Simulation summary

Task: estimate the LAK on r2SCAN geometries result for rutile-phase GeO2 (space group P42/mnm) with 6.25% of the Ge atoms replaced by Mo (2.2×10²¹ cm⁻³) (non-SOC calculation, ordered array of neutral impurities, host at its undoped r2SCAN lattice constants) (remark: not checked against measurements).
Answer: calculated mean energy of the second-lowest majority-spin in-gap impurity band relative to the VBM 1.97 eV, calculated onset of the second-lowest majority-spin impurity band in the band gap above the VBM 1.90 eV, calculated upper edge of the second-lowest majority-channel impurity band within the gap, above the valence-band edge 2.04 eV, occupation of the second majority-spin in-gap impurity band counted up from the lowest 100 %, share on Mo of the second-lowest majority-spin impurity band in the gap 70 % and weight of the second-lowest majority-spin in-gap impurity band on the atoms neighboring Mo 22 %